[HSE06+BSE] ilmenite-type ZnSnO3 (R-3), +2.25% shear strain between [11-20] and [0001]: reflectance at 589 nm = 12.86 %, n(589 nm) = 2.118
[DFT-PBEsol] GaCu2AgS4 (Pmn21, No. 31): reflectance at 589 nm = 5.104 %, n(589 nm) = 1.477, optical constant k at λ = 589 nm = 0.300, n(193 nm) = 2.285, optical constant k at λ = 193 nm = 1.551
[DFT-PBEsol] Al3BNP3 (Cm, No. 8), +2% biaxial strain in the (010) plane: reflectance at 589 nm = 32.81 %, n(589 nm) = 3.652, optical constant k at λ = 589 nm = 0.317, n(193 nm) = 1.671, optical constant k at λ = 193 nm = 2.684
[DFT-r2SCAN] rhombohedral perovskite CuLaO3, +2% uniaxial strain along [11-20], other dimensions held: reflectance at 589 nm = 42.69 %, n(589 nm) = 1.289, optical constant k at λ = 589 nm = 1.938, n(193 nm) = 1.905, optical constant k at λ = 193 nm = 0.906
[r2SCAN-L] VSn2TaTe7Se (Pm), at 2 GPa: reflectance at 589 nm = 44.32 %, n(589 nm) = 2.821, optical constant k at λ = 589 nm = 2.380, n(193 nm) = 1.250, optical constant k at λ = 193 nm = 2.106
[DFT-r2SCAN] InNi2 (Cmcm, No. 63), +3% uniaxial strain along [100]: reflectance at 589 nm = 56.38 %, n(589 nm) = 1.851, optical constant k at λ = 589 nm = 2.974, n(193 nm) = 1.325, optical constant k at λ = 193 nm = 2.262
[DFT-r2SCAN] HfVSi4C6 (Cm): reflectance at 589 nm = 31.70 %, n(589 nm) = 3.546, optical constant k at λ = 589 nm = 0.315, n(193 nm) = 2.141, optical constant k at λ = 193 nm = 1.658
[revTPSS] RhMn4Nb5 (P4/mmm, No. 123): reflectance at 589 nm = 64.60 %, n(589 nm) = 4.728, optical constant k at λ = 589 nm = 4.540, n(193 nm) = 0.773, optical constant k at λ = 193 nm = 2.852
[DFT-r2SCAN] TaMnNi5Rh (Pmmm), +1.6% uniaxial strain along [010], other dimensions held: reflectance at 589 nm = 62.85 %, n(589 nm) = 4.548, optical constant k at λ = 589 nm = 4.264, n(193 nm) = 1.090, optical constant k at λ = 193 nm = 2.189
[DFT-PBEsol] YNiZn4 (F-43m): reflectance at 589 nm = 62.12 %, n(589 nm) = 3.222, optical constant k at λ = 589 nm = 4.025, n(193 nm) = 1.177, optical constant k at λ = 193 nm = 1.771
[DFT-r2SCAN] In3PAsSb (Pm): reflectance at 589 nm = 38.79 %, n(589 nm) = 4.002, n(193 nm) = 1.048, optical constant k at λ = 193 nm = 2.329
[r2SCAN+rVV10] In5BAs6 (Pm, No. 6): reflectance at 589 nm = 37.27 %, n(589 nm) = 3.797, optical constant k at λ = 589 nm = 1.097, n(193 nm) = 1.237, optical constant k at λ = 193 nm = 2.478